{"formula": "B₃Ba₃O₉Rh", "sg": "R3̄, no. 148", "xc": "r²SCAN", "number of electrons in occupied 5p states per Ba atom": 5.9, "occupied Ba 5p band centre relative to the VBM [eV]": -11.58, "number of electrons in occupied 4d states per Rh atom": 7.3, "occupied Rh 4d band centre relative to the VBM [eV]": -1.84, "number of electrons in occupied 2p states per B atom": 1.0, "occupied B 2p band centre relative to the VBM [eV]": -5.32}
{"formula": "Ba2Cu2O5", "sg": "Pna21", "xc": "r²SCAN", "density-of-states mass of conduction electrons [m_0]": 9.5, "300 K effective density of conduction-band states N_C [cm⁻³]": 7.3e+20, "energy distance from the lowest conduction band to the next [eV]": 0.00, "hole effective mass m_p* [m_0]": 12, "DOS effective mass m*_DOS (holes) [m_0]": 22, "valence band effective density of states N_v at room temperature [cm⁻³]": 2.6e+21}
{"formula": "Co₇Ge₆Zr₄", "sg": "Im3̄m, no. 229", "xc": "r²SCAN", "shortest Co–Ge distance [Å]": 2.43, "shortest Zr–Co distance [Å]": 2.78}
{"formula": "H₆K₂Nb", "sg": "P6̄2m, no. 189", "xc": "r²SCAN", "shortest Nb–H distance [Å]": 1.86, "shortest K–H distance [Å]": 2.65}